DFT results

Ca2ZrSi4O12 in P2_1/m was studied in HSE06, where its electronic dielectric constant equals 2.70, its refraction index equals 1.64, its birefringence δ equals 0.008, its below-gap reflectance equals 0.059 and its αe equals 22.1 Å³ per formula unit. In the lab, Ca2ZrSi4O12 (phase not stated) shows a refractive index of 1.658 (at 589 nm, greatest principal value). K2MgB4N4H20 in I4_1/a was studied in r²SCAN (remark: has imaginary modes), where its electronic dielectric constant equals 2.37, its refraction index equals 1.54, its birefringence δ equals 0.004, its below-gap reflectance equals 0.045, its αe equals 22.8 Å³ per formula unit and its maximum polar-mode LO frequency ωLO equals 3499 cm⁻¹. strontium indium tantalum oxide (Sr2InTaO6) in I4/m was studied in r²SCAN (remark: has imaginary modes), where its electronic dielectric constant equals 4.11, its refraction index equals 2.03, its birefringence δ equals 0.022, its below-gap reflectance equals 0.115, its αe equals 16.3 Å³ per formula unit and its maximum polar-mode LO frequency ωLO equals 752 cm⁻¹. Within HSE06, calcium copper rhodium fluoride (CaCuRhF6) in P4_2nm is found to have an electronic dielectric constant of 3.89, a refraction index of 1.97, a birefringence δ of 0.101, a below-gap reflectance of 0.107 and an αe of 14.1 Å³ per formula unit. Within HSE06, NdHO in P4/nmm is found to have an electronic dielectric constant of 4.32, a refraction index of 2.08, a birefringence δ of 0.031, a below-gap reflectance of 0.123 and an αe of 5.45 Å³ per formula unit. SrAgGaF6 in P-31c was studied in r²SCAN (remark: has imaginary modes), where its electronic dielectric constant equals 2.34, its refraction index equals 1.53, its birefringence δ equals 0.040, its below-gap reflectance equals 0.044, its αe equals 9.65 Å³ per formula unit and its maximum polar-mode LO frequency ωLO equals 540 cm⁻¹. nickel cobalt iron oxide (NiCoFeO4) in Imma was studied in r²SCAN+U and HSE06, where its electronic dielectric constant equals 5.76, its ε0 − ε∞ equals 4.16, its refraction index equals 2.40, its birefringence δ equals 0.185, its below-gap reflectance equals 0.170 and its αe equals 10.1 Å³ per formula unit. samarium thorium sulfide (Sm2ThS5) in Pnma was studied in r²SCAN, where its electronic dielectric constant equals 7.38, its ε0 − ε∞ equals 12.9, its refraction index equals 2.72, its birefringence δ equals 0.034, its below-gap reflectance equals 0.213 and its αe equals 30.0 Å³ per formula unit. Within HSE06, LaCrGeO5 in Pbam is found to have an electronic dielectric constant of 4.10, a refraction index of 2.03, a birefringence δ of 0.078, a below-gap reflectance of 0.115 and an αe of 11.6 Å³ per formula unit. Th(TeO3)2 in P2_1/c was studied in HSE06, where its electronic dielectric constant equals 3.88, its refraction index equals 1.97, its birefringence δ equals 0.077, its below-gap reflectance equals 0.107 and its αe equals 17.1 Å³ per formula unit. grattarolaite (Fe3O3(PO4)) was studied in r²SCAN+U and HSE06, where its electronic dielectric constant equals 4.14, its ε0 − ε∞ equals 6.80, its refraction index equals 2.04, its birefringence δ equals 0.050, its below-gap reflectance equals 0.116 and its αe equals 15.6 Å³ per formula unit. LaCu2ScO2Se2 in P4mm was studied in r²SCAN, where its electronic dielectric constant equals 8.15, its ε0 − ε∞ equals 30.0, its refraction index equals 2.85, its birefringence δ equals 0.216, its below-gap reflectance equals 0.231 and its αe equals 22.2 Å³ per formula unit.